clean p(2×2)-reconstructed Ge(100) surface with asymmetric dimers, band of the Ge-N stretch of N bonded to two C and Ge (one mode per cell) at the reacting site after the step SiMe3(NMe2) → SiMe3* + NMe2*, slab model with a cell area of 1.3 nm²
functional: r2SCAN+rVV10
remark: the product may have lower forms
harmonic frequency: 553 1/cm
harmonic vibrational frequency upon H-to-D isotopic substitution: 502 1/cm

initially clean asymmetric-dimer Si(100)-p(2×2) with HBr added to a coverage of 0.8 × 10¹⁴ cm⁻², recoil ejection of SiH from the surface, whole SiH group kicked along the outward surface normal, 3 Si–Si bonds to the surface, group's Si atom 2.02 Å below the topmost atom, 1.18 nm² cell, 0 K
functional: RPBE on r2SCAN geometries
remark: the same calculation in r2SCAN missed its lab check on differences between elements' cohesive energies
frozen-fragment dissociation energy for loss of neutral SiH: 5.91 eV

rutile SnO2 [P42/mnm], La on Sn's site
functional: DD-RSH-CAM
remark: less sure for a partly filled d or f shell; the carriers may be the host's own; a charge may not be stable; the host's gap may be too wide; this method missed its lab check
charge-state transition level (+1/0) referenced to the VBM: 1.53 eV
charge-state transition level (+1/0) under the CBM: 2.61 eV

B on W's site in amorphous WSi2, mean over sites
functional: r2SCAN
remark: not checked against measurements; a learned potential made the glass; sites were chosen for an easy hop of the host's atom
Em into a neighbouring V_W: 1.09 eV